{"compound": "As-on-Al substitution close to the Al2O3/In0.5Ga0.5As(001) interface, In0.5Ga0.5As cation-terminated", "system": "2.1 Å into the amorphous Al2O3 from interface 1, the upper cation-terminated (001) face of In0.5Ga0.5As against Al2O3, at a site bonded to 6 O", "method": "HSE06 hybrid DFT", "remark": "one site in one model; this method missed its lab check", "A_iso(75As) of the atom with the highest spin population, q = +1 [MHz]": 6324.7}
{"compound": "gallium vacancy near the interface of HfO2 with the (110) surface of GaAs", "system": "d = 1.1 Å from interface 2 on the GaAs side, lower GaAs (110) face contacting HfO2, 3×As + 1×O coordination", "method": "HSE06 hybrid DFT", "remark": "one site in one model; the defect moves or rebonds away from this site; this method missed its lab check", "A_iso(75As) of the atom with the highest spin population, q = 0 [MHz]": 228.0}